DFT results

We ran PBEsol on rescaled r²SCAN geometries on a free-standing 4 nm thick (110) film of RhAl (Pm-3m) (19 atomic layers) (remark: this method missed its lab check on elements' work functions) and found that its work function is 4.98 eV. When S/Mo(110) with 4.8 S atoms nm⁻² adsorbed on the originally clean surface (0.84 nm² cell) is calculated with rev-vdW-DF2//r²SCAN+rVV10 (remark: r2SCAN+rVV10 missed its lab check on level shifts), the work function Φ is 5.18 eV and the Φ(modified) − Φ(unmodified) is 0.40 eV. We ran rev-vdW-DF2 on O overlayer of adatoms on Al-terminated Al$_3$Ta(110) (1.4 nm² cell) (remark: the surface itself rearranges; at best metastable in rev-vdW-DF2; lies above a mixture of thinner and denser layers in rev-vdW-DF2; may be far too high, as forms that rebuild the surface were set aside) and found that its eΦ at an adsorbate coverage of 18.6 per nm² is 5.18 eV, its mean net charge per adsorbate from Bader analysis, coverage 18.6 per nm² is -1.63 e, its eΦ at an adsorbate coverage of 19.4 per nm² is 5.76 eV and its mean net charge per adsorbate from Bader analysis, coverage 19.4 per nm² is -1.62 e. When a free-standing 1.09 nm diameter [111] nanowire of PtAl (P213) (54 atoms per repeat, as Al27Pt27) is calculated with RPBE on rescaled r²SCAN geometries (remark: this method missed its lab check on elements' work functions; partly reconstructed from the ideal cut), the work function is 4.32 eV. When an isolated 1.84 nm thick (010) slab of NiSi (#62) (11 atomic layers, with 3.5 N atoms/nm² adsorbed in an ordered layer on the top face) is calculated with PBEsol on rescaled r²SCAN geometries (remark: this method missed its lab check on elements' work functions), the (Φ$_{top}$ + Φ$_{bottom}$)/2 is 4.76 eV. When an adlayer of CHC on Pt(111) (1.29 nm² cell) is calculated with rev-vdW-DF2 (remark: the surface itself rearranges), the eΦ at an adsorbate coverage of 3.1 per nm² is 4.96 eV, the mean net charge per adsorbate from Bader analysis, coverage 3.1 per nm² is -0.29 e, the eΦ at an adsorbate coverage of 4.7 per nm² is 4.48 eV, the mean net charge per adsorbate from Bader analysis, coverage 4.7 per nm² is -0.30 e, the eΦ at an adsorbate coverage of 5.4 per nm² is 4.30 eV and the mean net charge per adsorbate from Bader analysis, coverage 5.4 per nm² is -0.30 e. We ran r²SCAN+rVV10 on Co lattice-matched in-plane to an Ag(110) substrate (2 monolayers) (remark: two layers have merged into one denser, buckled layer) and found that its work function Φ is 4.56 eV, its closest film–substrate contact to Ag, first film layer is 2.71 Å, its net Bader charge per atom of the first layer is 0.05 e, its unsigned Hirshfeld spin moment per atom in the outermost layer is 2.06 μB and its top-layer d-band centroid relative to the Fermi energy is -1.68 eV. When pseudomorphic V on single-layer WS$_2$ (3 monolayers) is calculated with r²SCAN+rVV10, the work function Φ is 3.40 eV, the closest film–substrate contact to S, first film layer is 2.35 Å, the net Bader charge per atom of the first layer is 0.62 e, the unsigned Hirshfeld spin moment per atom in the outermost layer is 2.20 μB and the top-layer d-band centroid relative to the Fermi energy is 0.89 eV. When Fe lattice-matched in-plane to an Mo(100) substrate (1 monolayer) is calculated with r²SCAN+rVV10 (remark: the slab's magnetism may be an artefact), the work function Φ is 4.01 eV, the closest film–substrate contact to Mo, first film layer is 2.61 Å, the net Bader charge per atom of the first layer is 0.00 e, the unsigned Hirshfeld spin moment per atom in the outermost layer is 3.38 μB and the top-layer d-band centroid relative to the Fermi energy is -1.59 eV. When an adlayer of chd on Ir(211) (1.09 nm² cell, chd: 1,3-cyclohexadiene) is calculated with rev-vdW-DF2, the eΦ at an adsorbate coverage of 0.9 per nm² is 4.59 eV, the mean net charge per adsorbate from Bader analysis, coverage 0.9 per nm² is -0.03 e, the eΦ at an adsorbate coverage of 1.8 per nm² is 4.07 eV, the mean net charge per adsorbate from Bader analysis, coverage 1.8 per nm² is -0.10 e, the eΦ at an adsorbate coverage of 2.7 per nm² is 3.77 eV and the mean net charge per adsorbate from Bader analysis, coverage 2.7 per nm² is -0.16 e. We ran r²SCAN+rVV10 on pseudomorphic Fe on V(110) (3 monolayers) (remark: the program warned about an electronic state; the slab's magnetism may be an artefact) and found that its work function Φ is 4.68 eV, its closest film–substrate contact to V, first film layer is 2.49 Å, its net Bader charge per atom of the first layer is -0.28 e, its unsigned Hirshfeld spin moment per atom in the outermost layer is 2.98 μB and its top-layer d-band centroid relative to the Fermi energy is -1.07 eV. When atomic Al on the Al-terminated Al$_3$Ti(110) surface (1.4 nm² cell) is calculated with rev-vdW-DF2 (remark: lies above a mixture of thinner and denser layers in rev-vdW-DF2), the eΦ at an adsorbate coverage of 8.6 per nm² is 4.43 eV, the mean net charge per adsorbate from Bader analysis, coverage 8.6 per nm² is 0.00 e, the eΦ at an adsorbate coverage of 10.7 per nm² is 4.26 eV, the mean net charge per adsorbate from Bader analysis, coverage 10.7 per nm² is -0.02 e, the eΦ at an adsorbate coverage of 12.9 per nm² is 4.26 eV and the eΦ at an adsorbate coverage of 15.0 per nm² is 4.27 eV. We ran rev-vdW-DF2 on an adlayer of NH on Ni(111) (0.85 nm² cell) (remark: a forced packing, past saturation) and found that its eΦ at an adsorbate coverage of 16.5 per nm² is 2.09 eV and its mean net charge per adsorbate from Bader analysis, coverage 16.5 per nm² is -0.55 e. When pseudomorphic Re on Mo(100) (3 monolayers) is calculated with r²SCAN+rVV10 (remark: the slab's magnetism may be an artefact), the work function Φ is 4.30 eV, the closest film–substrate contact to Mo, first film layer is 2.67 Å, the net Bader charge per atom of the first layer is -0.36 e, the unsigned Hirshfeld spin moment per atom in the outermost layer is 0.01 μB and the top-layer d-band centroid relative to the Fermi energy is -1.13 eV. We ran rev-vdW-DF2 on C$_6$H$_6$/t-MoSi$_2$(112), Si-terminated surface (1.24 nm² cell) (remark: the surface itself rearranges; a forced packing, past saturation) and found that its eΦ at an adsorbate coverage of 3.2 per nm² is 3.86 eV and its mean net charge per adsorbate from Bader analysis, coverage 3.2 per nm² is -0.95 e. When a rearranged form of bare C54-TiSi2(001), after adsorbing 3.8 Cl per nm² (1.57 nm² cell) is calculated with r²SCAN+rVV10 (remark: a rebuilt layer, which a real surface needn't reach), the work function Φ is 5.50 eV and the Φ(modified) − Φ(unmodified) is 1.00 eV.